First-principles data

Within r2SCAN+rVV10, the reaction H(g) + F* → HF(g) (abstraction by a radical) at a surface Si atom at a step's edge on 4H-polytype SiC, (000-1) surface with bilayer steps, remaining dangling bonds terminated by H (H on an adjacent Si, 2.62 nm² surface cell) (remark: not checked against measurements) is found to have an E(separated products) − E(separated reactants) of 0.74 eV.
Within ωB97M-V//ωB97X-D3(BJ), bond scission in a free NbF5(NH3) molecule to form NbF5 and NH3 (remark: not checked against measurements) is found to have a 0 K bond dissociation energy of 1.19 eV.
The reaction H2O(g) → OH* + H* (dissociative adsorption) at two bonded surface atoms (bare Si and bare Si) on otherwise hydrogen-covered silicon (110) surface (slab model with a 1.25 nm² lateral cell) was studied in transition-state theory on HSE06-D3(BJ)//r2SCAN+rVV10 with a ωB97M-V cluster correction (remark: r2SCAN+rVV10 missed its lab check on barriers), where its log k (base 10, s⁻¹) referenced to the adsorbed state, T = 800 °C equals 10.0 and its log k (base 10, s⁻¹) referenced to the adsorbed state, T = 1000 °C equals 10.5.
Nb_C in C (Fd-3m) (global-minimum configuration found for each charge state) was studied in DD-r2SCAN, where its relaxation volume (charge state +1, electron reservoir at the VBM) equals 14.6 Å³, its relaxation volume in charge state +1 with the Fermi level at the conduction band minimum equals 15.5 Å³, its dE_f/dε_∥ ((001) biaxial strain, tension positive, charge state +1, E_F = E_VBM) equals -762 meV/%, its lowest slope of formation energy vs. tensile strain among defect orientations, uniaxial stress along [110], charge +1, Fermi level at the valence band maximum equals -495 meV/% and its maximum strain derivative of the defect formation energy over orientations, uniaxial tension along [110], charge state +1, Fermi level at the VBM equals -260 meV/%.
cubic SiC (3C, F-43m) with 3.7% of the silicon atoms replaced by arsenic (1.8×10²¹ cm⁻³) (non-SOC calculation, ordered array of neutral impurities, host at its undoped r2SCAN lattice constants) was studied in LAK on r2SCAN geometries (remark: the same calculation in HSE06 missed its lab check), where its optical effective mass of the undoped host in the rigid-band approximation at the same electron concentration equals 0.388 m₀ and its unscreened plasma frequency ħω_p (rigid-band model of the undoped host, same electron density) equals 2.52 eV.
Within RPBE//rev-vdW-DF2, the loss of one H atom from adsorbed MoO(C2H5)Cl2 to the Mo(110) surface, leaving MoO(C2H4)Cl2* and H* (remark: this method puts whole depositions too far uphill) is found to have a reaction energy relative to isolated adsorbed species, without coadsorbate interactions of -0.43 eV.
the reaction CH3N(C)CH3* + O* → CH3N(C)CH2* + OH* on Ru(0001) was studied in rev-vdW-DF2 (remark: not checked against measurements), where its reaction energy relative to isolated adsorbed species, without coadsorbate interactions equals 0.71 eV.
Within r2SCAN on r2SCAN+rVV10 geometries, a surface W atom (bonded to 10 W, and to Si of the adsorbate; 0.1 Å above the adsorbate-free surface's top heavy atom; one of 3 alike) beside reacted Si(nPr)Cl3 (split into C3H7Si (on W) and 3 × Cl (on W)) on adsorbate-free W(110) (coverage 0.88 × 10¹⁴ cm⁻²) (remark: other products may be lower) is found to have a ground-state partial charge on W from Bader analysis of 0.10 e, a net Bader charge of the core-ionized tungsten atom, core-hole charge included of -0.50 e and a peak-to-peak variation of the initial-state tungsten 4f7/2 shift among like atoms of 0.40 eV.